Mo₅Se₈Te₂ (space group Cm, monoclinic), sheet, thickness of 2 layers by rVV10 -> cleavage energy 0.46 J/m²
CaSb₂F₁₂ (space group P-1, triclinic), sheet, 1 layer thick by DFT-LDA -> cleavage energy 0.30 J/m²
PdP₂S₆ (space group C2, monoclinic), sheet, thickness of 2 layers by rVV10 -> cleavage energy 0.35 J/m²
Zr₃S₅Te (space group P31m, trigonal), sheet, thickness of 3 layers by r²SCAN+D3(BJ) -> cleavage energy 0.32 J/m²
ScPoBr (space group Pmmn), sheet, 2 layers by r²SCAN+D3(BJ) -> cleavage energy 0.25 J/m²
SiBiTe₃ (space group R-3, rhombohedral), sheet, thickness of 3 layers by r²SCAN+D3(BJ) -> cleavage energy 0.28 J/m²
ScSbSe2Te (space group Cm), sheet, 1 layer by PET-OMat-S+D3(BJ) (machine-learned potential) -> cleavage energy 0.39 J/m²
ZrSn₃S₇Se (space group Pm, monoclinic), sheet, 1 layer thick by rVV10 -> cleavage energy 0.35 J/m²